Within DFT-r2SCAN, TaCo3B2 (P6/mmm) is found to have a CIE 1976 lightness of 80, a CIELAB a* (+ red, − green) of 0.00, a CIELAB b* of 3 and a chroma in the CIE L*a*b* colour space of 3.

NiPtGe2 (Pmn21) was studied in DFT-r2SCAN, where its CIE 1976 lightness equals 78, its CIELAB a* (+ red, − green) equals 0.00, its CIELAB b* equals 3 and its chroma in the CIE L*a*b* colour space equals 3.

Within r2SCAN+rVV10, Y8As3Te4Se (R-3m) is found to have a CIE 1976 lightness of 54, a CIELAB a* (+ red, − green) of -1, a CIELAB b* of -5 and a chroma in the CIE L*a*b* colour space of 5.

Y3Cu4Si2 (C2/m) was studied in DFT-r2SCAN, where its CIE 1976 lightness equals 79, its CIELAB a* (+ red, − green) equals -3, its CIELAB b* equals 21 and its chroma in the CIE L*a*b* colour space equals 21.

Y8BSe4S3 (R-3m) was studied in DFT-r2SCAN, where its CIE 1976 lightness equals 64, its CIELAB a* (+ red, − green) equals 8, its CIELAB b* equals 26 and its chroma in the CIE L*a*b* colour space equals 27.

V4AgGaC2 (P-6m2) was studied in DFT-r2SCAN, where its CIE 1976 lightness equals 77, its CIELAB a* (+ red, − green) equals 1, its CIELAB b* equals 2 and its chroma in the CIE L*a*b* colour space equals 2.

Mg2NiAu (P4/mmm) was studied in DFT-r2SCAN, where its CIE 1976 lightness equals 83, its CIELAB a* (+ red, − green) equals -2, its CIELAB b* equals -7 and its chroma in the CIE L*a*b* colour space equals 7.

Within DFT-r2SCAN, Zr4AuAs (P4/mcc) is found to have a CIE 1976 lightness of 81, a CIELAB a* (+ red, − green) of -1, a CIELAB b* of 7 and a chroma in the CIE L*a*b* colour space of 7.